DFT results

Q: What does r2SCAN shifted to the HSE06 gap give for KBaYB6O12 in R3, no. 146?
A: The refractive index at 589 nm (across c) is 1.66 and the refractive index at 589 nm (along c) is 1.58.

Q: What does r2SCAN shifted to the HSE06 gap with spin–orbit coupling give for C2H5ClN6PbS in P21/c, no. 14?
A: The refractive index at 589 nm (along c) is 2.00, the refractive index at 589 nm (perpendicular to the bc plane) is 2.07 and the refractive index at 589 nm (along b) is 2.09.

Q: What does r2SCAN+rVV10 shifted to the HSE06 gap give for Rb4H2S in I41/amd, no. 141?
A: The refractive index at 589 nm (across c) is 1.77 and the refractive index at 589 nm (along c) is 1.72.

Task: estimate the r2SCAN+rVV10 shifted to the HSE06 gap result for NaBi2Cl7 in P-1.
Answer: refractive index at 589 nm (at 23° from a) 2.10, refractive index at 589 nm (at 29° from c) 2.12 and refractive index at 589 nm (at 3° from b) 2.12

Task: estimate the r2SCAN shifted to the HSE06 gap result for RaCmF5 in C2/c, no. 15.
Answer: refractive index at 589 nm (at 34° from a) 1.58, refractive index at 589 nm (at 37° from c) 1.60 and refractive index at 589 nm (along b) 1.60

Q: What does r2SCAN+rVV10 shifted to the HSE06 gap give for K2ReBr4F2 in C2/m, no. 12?
A: The refractive index at 589 nm (nearly perpendicular to the bc plane) is 1.71, the refractive index at 589 nm (at 20° from c) is 1.98 and the refractive index at 589 nm (at 18° from b) is 1.98.

Task: estimate the r2SCAN+rVV10 shifted to the HSE06 gap result for Dy2Te5O13 in P-1, no. 2.
Answer: refractive index at 589 nm (at 40° from c) 2.11, refractive index at 589 nm (at 15° from b) 2.14 and refractive index at 589 nm (at 38° from a) 2.18

Task: estimate the r2SCAN+rVV10 shifted to the HSE06 gap result for RbCeNiS3 in Cmcm.
Answer: refractive index at 589 nm (along a) 3.71, refractive index at 589 nm (along b) 2.50 and refractive index at 589 nm (along c) 3.22

Q: What does r2SCAN+rVV10 shifted to the HSE06 gap give for LiBaBiSe3 in P21/m, no. 11?
A: The refractive index at 589 nm (at 26° from c) is 3.20, the refractive index at 589 nm (at 41° from a) is 3.26 and the refractive index at 589 nm (along b) is 3.39.

Task: estimate the r2SCAN+rVV10 shifted to the HSE06 gap result for C5H6Br2S5 in P-1, no. 2.
Answer: refractive index at 589 nm (at 3° from a) 1.77, refractive index at 589 nm (nearly perpendicular to the ab plane) 2.49 and refractive index at 589 nm (at 9° from b) 2.78

Q: What does r2SCAN shifted to the HSE06 gap give for AlOF (aluminium oxyfluoride) in P21/c, no. 14?
A: The refractive index at 589 nm (at 15° from a) is 1.51, the refractive index at 589 nm (along b) is 1.52 and the refractive index at 589 nm (at 29° from c) is 1.53.

Q: What does r2SCAN+rVV10 shifted to the HSE06 gap give for SrBr2 (strontium bromide) in P4/n, no. 85?
A: The refractive index at 589 nm (across c) is 1.88 and the refractive index at 589 nm (along c) is 1.86.

Q: What does r2SCAN shifted to the HSE06 gap give for Pr2Mn2O3Se2 in I4/mmm, no. 139?
A: The refractive index at 589 nm (across c) is 2.53 and the refractive index at 589 nm (along c) is 2.40.

Q: What does r2SCAN shifted to the HSE06 gap give for MgCdPdO4 in Imma, no. 74?
A: The refractive index at 589 nm (along a) is 2.37, the refractive index at 589 nm (along b) is 2.63 and the refractive index at 589 nm (along c) is 2.51.

Task: estimate the r2SCAN shifted to the HSE06 gap result for K2CaZr3O8 in R3m, no. 160.
Answer: refractive index at 589 nm (across c) 1.86 and refractive index at 589 nm (along c) 1.71

Q: What does r2SCAN+rVV10 shifted to the HSE06 gap give for P4O8 (diphosphorus tetroxide) in C2/c, no. 15?
A: The refractive index at 589 nm (at 16° from c) is 1.67, the refractive index at 589 nm (along b) is 1.72 and the refractive index at 589 nm (at 24° from a) is 1.75.